DFT results

Calculations on an isolated slab with 5 metal-atom layers built from bulk non-polar Pbcn HfO2 in the (111) orientation (O exchanged for NH on both surfaces at 2 per 48 Å² each, indexed to lattice parameters 4.9, 5.7 and 5.2 Å) with r2SCAN+rVV10 (remark: not checked against measurements; it may have no barrier to the lower form; sensitive to the arrangement of H; only metastable; the k-mesh can miss a band edge) yield a depth of the valence band maximum below the higher of the two surface vacuum levels of 5.82 eV, an ionization energy of the surface with the lower vacuum level of 5.48 eV, a higher-vacuum-level-side electron affinity of 2.00 eV, a χ (surface with lower E_vac) of 1.66 eV and a calculated energy band gap (counting any surface states) of 3.82 eV.